At the DD-r²SCANH with spin-orbit coupling level, AgCd2InS4 [Pmn21] shows a calculated energy band gap of 2.30 eV. At the r2SCAN level, GaAs shows a calculated lowest direct bandgap of 0.91 eV. When it is measured, the band gap is 1.42 eV (300 K, bulk).